| Compound | Case | Functional | Remark | log10 of the rate of passing over the activation barrier in s⁻¹ per available site, gas reactant at 1 Torr, 250 °C | log10 of the rate of passing over the activation barrier in s⁻¹ per available site, gas reactant at 1 Torr, 600 °C | log10 of the rate constant (s⁻¹) from the adsorbed state at 25 °C | log10 of the rate constant (s⁻¹) from the adsorbed state at 250 °C | log10 of the rate constant (s⁻¹) from the adsorbed state at 600 °C |
|---|---|---|---|---|---|---|---|---|
| amorphous SiO2 surface with an OH density of 4.1 nm⁻² | etch step (*O)2SiF2 + HF(g) → (*O)SiF3 + *OH (HF breaking the Si-O back bond; once the site has reacted with 1 HF), at a site where one Si atom starts bonded to F at 1.57, F at 1.57, O at 1.61, O at 1.61 Å, 1.45 nm² cell | transition-state theory on rev-vdW-DF2//r²SCAN+rVV10 | r2SCAN+rVV10 missed its lab check on barriers; one patch of a glass that a learned potential made; one site of one small amorphous model; the surface is metastable, as it has a lower form | -4.9 | -2.0 | -10.9 | -0.9 | 4.5 |